Calculated properties

In4Ga2P3Sb3 (Pmm2) by HISS -> mean electron effective mass 0.08 m_e
PbSnSSe (R3m), (0001) in-plane biaxial strain of -3%, no out-of-plane cell relaxation by PBEsol -> energy relative to the unstrained cell 20.45 meV/atom, mean in-plane stress, positive in tension -4.344 GPa